- Li3Zr2Ir3B (R3m, No. 160), -1.5% uniaxial strain parallel to [0001]: DFT-PBEsol mean strain normal to the load axis 0.401 %
- Pb4SnS3Te2 (I4mm, No. 107), -2% uniaxial strain parallel to [110]: DFT (LDA) mean strain normal to the load axis 0.222 %
- GaAlO3 (R32, No. 155), +3.6% uniaxial strain parallel to [0001]: DFT-PBE mean strain normal to the load axis -0.672 %
- YSc2InN4 (I4/mmm, No. 139), -0.8% uniaxial strain parallel to [110]: DFT-PBE mean strain normal to the load axis 0.180 %
- CdSnTe3 (R3m), +1.5% uniaxial strain along [1-100]: DFT-PBE mean strain normal to the load axis -0.521 %
- tetragonal zirconium oxysulfide (P4/nmm, No. 129), +3% uniaxial strain parallel to [110]: DFT-PBEsol mean strain normal to the load axis -0.746 %
- Mn3Ir2Al3 (P-6m2, No. 187), +1% uniaxial strain parallel to [0001]: DFT-PBE mean strain normal to the load axis -0.095 %
- Sr3ZrTiRuO9 (P3m1, No. 156), -0.8% uniaxial strain parallel to [0001]: DFT-PBEsol mean strain normal to the load axis 0.247 %
- Pb2ZrSnO6 (R3m, No. 160), -1.5% uniaxial strain parallel to [0001]: DFT-PBE mean strain normal to the load axis 0.348 %
- Mo2SeTe3 (P3m1, No. 156), +2% uniaxial strain parallel to [11-20]: PBE+D3(BJ) mean strain normal to the load axis -0.387 %
- AlSn (P-6m2), -4.5% uniaxial strain along [0001]: DFT-PBE mean strain normal to the load axis 1.203 %
- Cs2RbI3 (I4/mmm), +1.5% uniaxial strain along [001]: DFT-PBEsol mean strain normal to the load axis -0.140 %
- HfTiSn2O8 (P3m1, No. 156), +1.5% uniaxial strain parallel to [0001]: DFT-PBE mean strain normal to the load axis -0.597 %
- SnGeSi (P3m1, No. 156), -2% uniaxial strain parallel to [11-20]: DFT-r2SCAN mean strain normal to the load axis 0.426 %
- ZrTaNb2N4 (P-6m2, No. 187), -1.5% uniaxial strain parallel to [0001]: DFT-r2SCAN mean strain normal to the load axis 0.304 %
- PbSiGe2 (P3m1), -2.4% uniaxial strain along [1-100]: DFT-PBEsol mean strain normal to the load axis 0.625 %
- HfSeTe (P3m1, No. 156), -1.5% uniaxial strain parallel to [1-100]: PBE+D3(BJ) mean strain normal to the load axis 0.265 %
- BiSbTe3 (R-3m, No. 166), +1.5% uniaxial strain parallel to [1-100]: PBE+D3(BJ) mean strain normal to the load axis -0.493 %
- Pb8S6SeTe (R-3m, No. 166), -1.5% uniaxial strain parallel to [0001]: DFT-PBE mean strain normal to the load axis 0.505 %
- cesium nickel chloride (CsNiCl3) (P6_3/mmc, No. 194), +1.2% uniaxial strain parallel to [0001]: DFT-r2SCAN mean strain normal to the load axis -0.209 %
- FePt2Ni (P4/mmm, No. 123), +1.2% uniaxial strain parallel to [001]: DFT-PBE mean strain normal to the load axis -0.372 %
- Ba2F2ClI (P4mm, No. 99), -0.5% uniaxial strain parallel to [110]: DFT-PBEsol mean strain normal to the load axis 0.171 %
- rhombohedral bismuth (R-3m, No. 166), -3% uniaxial strain parallel to [1-100]: DFT-PBEsol mean strain normal to the load axis 1.142 %
- InAlAsSb (P3m1, No. 156), +0.5% uniaxial strain parallel to [11-20]: DFT-PBEsol mean strain normal to the load axis -0.133 %